Calculated properties

With transition-state theory on PBEsol with r2SCAN+rVV10's prefactor, we obtain for a single Sn adatom at an A step (with a square microfacet) of Re(0001) (remark: the same calculation in r2SCAN+rVV10 missed its lab check on barriers; only a scale, as the barrier is under 3 kT) a Γ_hop per path on the terrace at 25 °C of 3.2e+11 s⁻¹, a Γ_hop per path on the terrace at 100 °C of 4.1e+11 s⁻¹, a Γ_hop per path on the terrace at 250 °C of 5.4e+11 s⁻¹ and a Γ_hop per path on the terrace at 400 °C of 6.3e+11 s⁻¹. With r2SCAN-D4//ωB97X-D3(BJ), we obtain for the gas-phase reaction between RhCl₃ and GeH₂ yielding the insertion product Rh(GeH₂Cl)Cl₂ (remark: the same calculation in ωB97M-V missed its lab check on transition metals' reaction enthalpies; a ground state's spin is unsure) a ΔH of reaction at 298 K of -341.5 kJ/mol. Calculations on GaN (P63mc) at a doping level of 1.2×10²¹ cm⁻³ (2.78% substitution of Ga by Hf) (neutral dopants arranged periodically, fixed undoped r2SCAN cell, without spin-orbit interaction) with TASK on r2SCAN geometries (remark: the same calculation in HSE06 missed its lab check) yield an EF − EV of 4.323 eV, a blue shift of the absorption edge of 1.528 eV, an optical effective mass of electrons m*_opt of 0.451 m₀ and a Drude plasma frequency of 1.93 eV. With HSE06 at r2SCAN's lattice, we obtain for a P substitutional on Ge complexed with the Si vacancy in zinc-blende SiGe (an ordered alloy, charge +1, C3v symmetry, local vibrational mode: the only one, 2-fold degenerate) a harmonic mode frequency ω (64-site supercell, Brillouin zone sampled at one point) of 452 1/cm. Calculations on a Mn substitutional on Ga complexed with a Be interstitial defect in gallium mononitride (charge +1, spin 5/2, about Cs symmetry, nucleus: Mn with 4 N at 1.97 to 2.18 Å and 1 Be at 2.28 Å, part of the defect and with the most spin) with HSE06 yield a Voronoi spin population of the atom of 4.521 electrons, a PAW-sphere s spin population of the atom of 0.041 electrons, a spin-up minus spin-down p occupation in the atom's PAW sphere of 0.069 electrons and a d-orbital spin population in the atom's PAW sphere of 4.252 electrons. Calculations on the thermal ALD cycle MoF₆ → purge → SiH₃CH₃ → purge for Mo₅Si₃ on the Si-terminated (110) surface of Mo₅Si₃ (doses: 10 Pa for 2 s then 100 Pa for 10 s, with 5 s purges) with a mean-field microkinetic model on r2SCAN+rVV10//rev-vdW-DF2 (worse than guessing on published processes) (remark: this model missed its lab check; saturation is unsure, as dense layers rebuild the surface; no growth of Mo5Si3, with solid C favoured; that may be false, as this functional puts deposition too far uphill) yield a net number of Mo atoms deposited per unit area per cycle at 100 °C of 0.00 atoms/nm², a net number of Si atoms deposited per unit area per cycle at 100 °C of 0.00 atoms/nm², a net number of Mo atoms deposited per unit area per cycle at 200 °C of 0.00 atoms/nm², a net number of Si atoms deposited per unit area per cycle at 200 °C of 0.00 atoms/nm², a net number of Mo atoms deposited per unit area per cycle at 400 °C of 0.00 atoms/nm² and a net number of Si atoms deposited per unit area per cycle at 400 °C of 0.00 atoms/nm². Calculations on a Cl atom (bonded to Ti of the surface) of reacted SiMeCl3 (split into CH3Cl2Si (on Ti) and Cl (on Ti)) on clean TiN(100) (coverage 0.86 × 10¹⁴ cm⁻²) with r2SCAN+rVV10 (remark: other products may be lower) yield a length of the Cl-Ti bond to the substrate of 2.36 Å and a z − z(top heavy atom of the adsorbate-free surface) of 2.4 Å. With HISS, we obtain for a Se substitutional on O in zinc monoxide (μ_tot(q = +2) = 0 μB, μ_tot(q = +1) = 1 μB) (remark: one vibration describes it poorly; from an extrapolated curve; such barriers missed their lab check, and real ones can be far lower) a classical electron capture barrier at charge +2 from the configuration coordinate diagram of 0.00 eV, a non-radiative electron-capture barrier by Marcus theory, starting from charge state +2 of 0.02 eV and a Marcus barrier height for hole trapping at the defect with charge +1 of 0.26 eV. With LAK on r2SCAN geometries, we obtain for an In atom (with a share of the trapped electrons; neighbours O at 2.07, 2.18, 2.20, 2.37 and 2.37 Å; nearest metal In at 2.83 Å; 2.79 Å from the defect) at interstitial H (charge -1; as a hydroxyl; nearest metals Zn at 2.5 Å, Zn at 2.6 Å, In at 2.8 Å, Ga at 2.9 Å and Zn at 3.1 Å) in a-InGaZnO₄ (low density, 5.24 g/cc) (remark: such values missed their lab check, which had only other elements; a learned potential made the glass; the structure isn't a minimum in HSE06; metals trap two of the electrons, and in HSE06 such forms are almost never as stable as charge +1) a ¹¹⁵In NQCC (C_Q) of -212 MHz and an asymmetry ηQ of the quadrupole coupling tensor of 0.34. With r2SCAN+rVV10, we obtain for the Rh(111)/Pca2_1-Hf₀.₅Zr₀.₅O₂(111)/Rh(111) junction in short circuit (6 cation planes thick, ordered alloy, fcc Rh strained to fit the film, abrupt single-domain model, polarization counted from cubic fluorite, polarized from bottom to top, with one O vacancy just above cation plane 4 from the bottom (by its place in the cubic fluorite), on a site that is fourfold in the bulk, one per 45 Å², neutral cell, planes counted from the interface that the polarization points away from) (remark: not checked against measurements) an out-of-plane component of the cation–anion relative polar displacement for cation layer 1 of 0.13 Å, an out-of-plane component of the cation–anion relative polar displacement for cation layer 2 of 0.16 Å, an out-of-plane component of the cation–anion relative polar displacement for cation layer 3 of 0.16 Å, an out-of-plane component of the cation–anion relative polar displacement for cation layer 4 of 0.16 Å, an out-of-plane component of the cation–anion relative polar displacement for cation layer 5 of 0.21 Å and an out-of-plane component of the cation–anion relative polar displacement for cation layer 6 of 0.27 Å. Calculations on an Au interstitial defect in cubic scandium sesquioxide in Ia-3 with r2SCAN with HSE06 band edges (remark: a lower state may be missing) yield a zero-phonon line for hole capture in charge state -1 of 3.40 eV, an E_rel (h⁺ capture at q = -1) of 1.46 eV and an emission FWHM at 300 K for hole capture in charge state -1 of 0.71 eV. Calculations on Re on Ga's site in zinc-blende GaP in F-43m (net spin 1 μB at charge +1 and 0 μB at charge 0) with HISS (remark: such barriers missed their lab check, and real ones can be far lower) yield a Marcus barrier height for hole trapping at the defect with charge 0 of 0.46 eV. With RPBE//rev-vdW-DF2, we obtain for the reaction SiH4* + Cl* → SiH3* + HCl* on Si-terminated IrSi(011) (axes b < a < c) precovered with 8.9 Cl per nm² (1.57 nm² cell) (remark: DFT didn't follow the whole path) an ETS − E(separately adsorbed products) of 2.10 eV and a transition-state energy relative to that on the clean surface, both referenced to the gas phase of 1.51 eV. With r2SCAN, we obtain for a single interstitial Li atom in a-TiSi₂O₆ (net charge +1, mean of the cells) (remark: a learned potential made the glass) a Q_Bader(Li) at the initial minimum of the migration path of 0.92 e, an initial-state total magnetic moment for migration of 0.0 μ_B, a distance from Li to its nearest atom at the start of migration of 1.87 Å and an initial-state strain energy of the glass matrix for migration of 0.56 eV. Calculations on interstitial S (Sᵢ) diffusion in rhodium monosilicide in Pnma (path involves Si kick-out, forming S_Si) with PBEsol on rescaled r2SCAN geometries (remark: not checked against measurements) yield a classical migration barrier in the [010] direction (no zero-point correction) of 1.13 eV and a diffusion barrier along [010] with r2SCAN zero-point correction of 1.09 eV. Calculations on an O atom (bonded to 2 In and 2 Zn at 1.97 to 2.41 Å) in amorphous indium zinc oxide with an atomic In:Zn ratio of 2:1 (pristine, quenched model 5) with LAK on r2SCAN geometries (remark: such values missed their lab check; a learned potential made the glass) yield an electric quadrupole coupling constant C_Q of the O-17 nucleus of -2.34 MHz. Calculations on the ligand transfer Cl* + Zn(CH3)2 → CH3* + ZnCl(CH3), which hands CH3 to a top Ni atom (originally bonded to 5 Cl) on NiCl₂(10-14) slab (1.44 nm² slab cell) with r2SCAN+rVV10 (remark: not checked against measurements; its electronic state is in doubt; the product has a lower form) yield an energy of the separated products relative to the separated reactants of 1.26 eV. Calculations on CH₃OH* → CH₃O* + H* on Ir(211) precovered with 12.8 F/nm² (slab cell with a surface area of 1.09 nm²) with r2SCAN+rVV10//rev-vdW-DF2 (remark: the same calculation in rev-vdW-DF2 missed its lab check on clean surfaces' barriers; the barrier may be far too high, as the path may not begin at the reactant's lowest pose; any barrier to entering the layer is left out) yield a transition-state energy relative to the gas-phase reactant of 0.07 eV. Calculations on an O atom (bonded to 3 In and 1 Ga; 3.44 Å from the defect) at an O vacancy (charge +2; the missing O was bonded to 3 In and 1 Ga; nearest metals In at 2.1 Å, Ga at 2.4 Å, In at 2.5 Å, In at 2.7 Å and Ga at 3.3 Å) in amorphous indium gallium oxide with an atomic In:Ga ratio of 3:1 with r2SCAN (remark: such values missed their lab check; a learned potential made the glass) yield an electric quadrupole coupling constant C_Q of the O-17 nucleus of 3.47 MHz and an asymmetry ηQ of the quadrupole coupling tensor of 0.58. Calculations on a Ga atom (bonded to 5 O; 3.19 Å from the defect) at an O vacancy (charge 0; the missing O was bonded to 3 Ga; nearest metals Ga at 1.4 Å, Ga at 1.5 Å, Ga at 2.8 Å, Ga at 3.2 Å and Ga at 3.3 Å) in glassy Ga₂O₃ with HSE06 on r2SCAN geometries (remark: such values missed their lab check; a learned potential made the glass; the sign means little, as η is near 1) yield a C_Q(⁷¹Ga) of -14.6 MHz. With PBE0-D3(BJ)/SMD//B3LYP-D4 with 12 explicit outer waters, we obtain for the reaction [Zr(OH)₂(H₂O)₆]²⁺ + C₂H₆O₂ ⇌ [Zr(C₂H₅O₂)(OH)(H₂O)₅]²⁺ + 2 H₂O in aqueous solution (ligand, in any protonation state: ethylene glycol) (remark: not checked against measurements, and ωB97M-V/SMD's mean absolute error on binding constants is 2.5 log units) a log Keq at 25 °C of 4.6. Calculations on Hf(CH3NCH2)(N(CH3)2)2Cp adsorbed on Si-terminated HfSi(210) (axes b < c < a) with rev-vdW-DF2 yield a d_min(Hf–Si), adsorbate Hf to surface Si of 2.73 Å, a shortest bond from adsorbate Hf to surface Hf of 3.74 Å, a d_min(C–Hf), adsorbate C to surface Hf of 2.42 Å, a d_min(H–Hf), adsorbate H to surface Hf of 2.26 Å, a d_min(N–Hf), adsorbate N to surface Hf of 2.27 Å and a r_max(Hf–N), adsorbate-internal bonds of 2.44 Å. Calculations on the reaction SiF2I* → SiF2* + I* on Mo/Si-terminated tetragonal MoSi2(110) with optB88-vdW//rev-vdW-DF2 (remark: the same calculation in rev-vdW-DF2 missed its lab check; no saddle, and the path may rise further; the top lies below the separated reactants or products) yield a peak energy of the proposed reaction pathway with respect to the adsorbed reactant of 0.03 eV. With r2SCAN+rVV10, we obtain for the reaction Cu* + CO(g) → Cu(CO)* at a top Cu atom (originally bonded to 3 Br) on CuBr(110) slab (1.78 nm² slab cell) (remark: not checked against measurements; the whole slab distorted, so it may not be the real surface) a ΔE_rxn for the ligand-uptake step of -1.05 eV.